Calculated properties

r2SCAN molecular dynamics gives the Ga PKA in GaN (P6<sub>3</sub>mc, hexagonal) (wurtzite structure, bonded to 4 N, 192-atom cell at 0 K, kicked about 3° off [0001], 3° from pointing at a bonded neighbour, on a line that passes 0.1 Å from the N atom 1.9 Å ahead, one trajectory after a recoil of 42.8 eV) a number of vacant Ga sites left of 0.00, a number of vacant N sites left of 1, a number of atoms left out of place (interstitial, shifted or on another element's site) of 2, a number of atoms that took a like atom's site of 0.00 and a final distance of the struck atom from its site of 0.0 Å.